When a surface N atom (bonded to 5 Ti, and to Al of the adsorbate; 0.1 Å above the adsorbate-free surface's top heavy atom) beside intact adsorbed AlMe2Cl on clean TiN(100) slab (coverage 0.86 per nm²) is calculated with r2SCAN+rVV10, the d_min(N–Ti) is 2.19 Å, the longest N–Ti bond is 2.21 Å and the N–Al(ads) bond length is 1.92 Å.